Calculations on tetragonal CaSc$_{2}$Rh$_{3}$ (space group #123) with r²SCAN yield a rigidity modulus of 50 GPa and a modulus of elasticity in tension of 130 GPa. Calculations on a monoclinic Ca$_{2}$NiWO$_{6}$(0 1 0) slab (space group #14) with r²SCAN yield an energy of adsorption of CO at a metal or metalloid ion site of -0.61 eV. Calculations on orthorhombic Zr$_{6}$ON$_{2}$ (space group #58) with r²SCAN yield a rigidity modulus of 93 GPa and a modulus of elasticity in tension of 235 GPa. With r²SCAN, we obtain for a hexagonal La$_{7}$Pd$_{3}$(0001) slab (space group #186) a specific surface energy of 0.89 J m⁻². With r2SCAN+rVV10, we obtain for trigonal TiTaTe$_{4}$ (space group #164) a surface energy of the most stable facet and termination of 0.20 J m⁻² and a work function of the most stable termination of the lowest-energy surface of 4.95 eV. Calculations on orthorhombic Y$_{2}$Cd$_{3}$In$_{3}$ (space group #47) with r²SCAN yield a surface energy of the most stable facet and termination of 0.80 J m⁻² and a work function of the most stable termination of the lowest-energy surface of 3.68 eV. With r2SCAN+U, we obtain for tetragonal Li$_{3}$UO$_{4}$ (space group #139) a bulk modulus B of 104 GPa. With r²SCAN, we obtain for tetragonal La$_{4}$Ir (space group #141) (remark: the magnetic order is undecided) a largest local moment of 0.06 μ_B, a μ$_{0M}$ of 0.05 T and an absolute DOS spin polarization at E$_{F}$ of 16 %. Calculations on tetragonal ZrCo$_{2}$B$_{2}$ (space group #139) with r²SCAN yield an E$_{f}$ of -0.61 eV/atom. With r²SCAN, we obtain for the (401) surface of BaBi2O4 (space group C2/m) a specific surface energy of 0.15 J m⁻². With HSE06, on the structure from r2SCAN, of the electrons alone, at long wavelengths, we obtain for Mg4Mo2O9 (space group C2/c) a double refraction of 0.095 and a n of 2.029. Calculations on a monoclinic Sc$_{6}$O$_{5}$(0 2 1) slab (space group #12) with r2SCAN+rVV10 yield a specific surface energy of 1.61 J m⁻².